Simulation summary

Q: What does r2SCAN give for the (10-10) surface of Ir2InSb in P-6m2?
A: The surface energy is 1.2 J/m^2.

Task: estimate the r2SCAN+rVV10 result for the (103) surface of Ta4SiAs3 in Pmm2.
Answer: surface energy 2.3 J/m^2

Task: estimate the r2SCAN+rVV10 result for ZrNb5(10-13) surface in P-3m1.
Answer: surface energy 2.4 J/m^2

Task: estimate the r2SCAN result for Sr3LaO4(101) surface in I4/mmm.
Answer: surface energy 0.7 J/m^2

Q: What does r2SCAN give for Ta2VMn3(10-10) surface in P-3m1 (no spin)?
A: The surface energy is 3.5 J/m^2.

Q: What does r2SCAN+rVV10 give for NF3(10-17) surface in R3c (another cut) (remark: may be polar)?
A: The surface energy is 0.6 J/m^2.

Q: What does r2SCAN give for RbBaYWO6(210) surface in F-43m?
A: The surface energy is 1.2 J/m^2.

Q: What does r2SCAN give for TiNb(001) surface in Cmmm?
A: The surface energy is 2.0 J/m^2.

Task: estimate the r2SCAN result for the (102) surface of AgMg2GaS4 in I-42m.
Answer: surface energy 0.6 J/m^2

Q: What does r2SCAN give for La3Ti2Ge2Si2N11(101) surface in P42bc (remark: may be polar)?
A: The surface energy is 1.7 J/m^2.

Q: What does r2SCAN+U give for the (11-26) surface of KScMo3O8 in P63mc (remark: perhaps lowered by a distortion)?
A: The surface energy is 0.7 J/m^2.

Q: What does r2SCAN+rVV10 give for the (0001) surface of Li3Pb2Lu3Te8 in R-3m?
A: The surface energy is 0.3 J/m^2.

Task: estimate the r2SCAN result for Cu3WSbTe3(10-11) surface in R3m (remark: may be polar).
Answer: surface energy 0.5 J/m^2

Q: What does r2SCAN give for Li2PtO3(010) surface in Fddd?
A: The surface energy is 1.4 J/m^2.

Task: estimate the LDA result for the (116) surface of YPt2Be2 in I4/mmm.
Answer: surface energy 2.0 J/m^2

Q: What does r2SCAN give for Ho6WO12(21-31) surface in R-3?
A: The surface energy is 1.1 J/m^2.

Q: What does r2SCAN give for BaMgZn4(0001) surface in P6/mmm?
A: The surface energy is 0.8 J/m^2.

Q: What does r2SCAN give for Sr4LaPt2(511) surface in C2/c?
A: The surface energy is 0.5 J/m^2.

Q: What does r2SCAN+rVV10 give for the (001) surface of KNaGa2BiSb7 in Pmn21 (remark: may be polar)?
A: The surface energy is 0.5 J/m^2.

Task: estimate the r2SCAN result for ordered Ge0.125Si0.875C(201) surface in P-4m2 (remark: may be polar).
Answer: surface energy 3.6 J/m^2

Q: What does r2SCAN give for the (112) surface of Hg3Cd3In in I4mm?
A: The surface energy is 0.4 J/m^2.

Q: What does r2SCAN give for Zn(OH)2·H2O(011) surface in P1?
A: The surface energy is 0.4 J/m^2.

Q: What does r2SCAN give for Zr3S2(20-21) surface in P63/mmc?
A: The surface energy is 1.7 J/m^2.

Task: estimate the LDA result for Mg5In2Ga(112) surface in I4/mcm.
Answer: surface energy 0.7 J/m^2

Task: estimate the r2SCAN+rVV10 result for NdN(12-32) surface in R3m.
Answer: surface energy 1.5 J/m^2

Task: estimate the r2SCAN result for Li5AgIn4Al2Te12(110) surface in I-4.
Answer: surface energy 0.3 J/m^2

Q: What does r2SCAN give for the (100) surface plane of Pb3O2(SO4) in P21/m?
A: The surface energy is 0.3 J/m^2.

Task: estimate the r2SCAN result for the (310) surface of GeB2As4O11 in C2.
Answer: surface energy 0.6 J/m^2

Task: estimate the r2SCAN result for ordered CdTe0.8S0.2(01-12) surface in R3m.
Answer: surface energy 0.3 J/m^2

Task: estimate the r2SCAN result for the (001) surface of Mg2Ti3O8 in P-1.
Answer: surface energy 0.9 J/m^2

Task: estimate the r2SCAN result for Zr2CoNiGeSb(013) surface in I212121 (no spin) (remark: may be polar).
Answer: surface energy 2.1 J/m^2

Task: estimate the r2SCAN result for the (01-12) surface of KNa11Al4F24 in R3.
Answer: surface energy 0.6 J/m^2